Simulation summary

1. amorphous InGaZnO4 with 6.9 OH groups/nm², C atom (in C8H23N2Si; bonded to 3 H and C; one of 4 alike) of reacted SiH2(NEt2)2 (turned into C8H23N2Si (with H from the slab, on Ga and O)), coverage 0.43 per nm²: r²SCAN ΔSCF on r²SCAN+rVV10 geometries (remark: not checked against measurements; one small patch, and a learned potential made the glass; the surface is metastable, as it has a lower form; other products may be lower) core-level C 1s binding-energy shift (relative to C bonded to 3 H and C in gaseous SiH2(NEt2)2) -0.35 eV, initial-state part of the C 1s shift (relative to C bonded to 3 H and C in gaseous SiH2(NEt2)2) 0.49 eV, final-state (screening) part of the C 1s shift (relative to C bonded to 3 H and C in gaseous SiH2(NEt2)2) -0.84 eV